low-density amorphous InGaZnO4 (5.24 g/cm³), Ga atom (bonded to 4 O; 3.37 Å from the defect) at an O vacancy holding one H (charge -1; as H on metal; the missing O was bonded to 2 In and 2 Zn; nearest metals Zn at 2.1 Å, In at 2.2 Å, In at 2.3 Å, Zn at 2.3 Å and Ga at 3.4 Å); HSE06 on r²SCAN geometries (remark: such values missed their lab check; a learned potential made the glass; it may ionize in a larger cell; metals trap two of the electrons, and in HSE06 such forms are almost never as stable as charge +1); nuclear quadrupole coupling constant C_Q of ⁷¹Ga: 17.6 MHz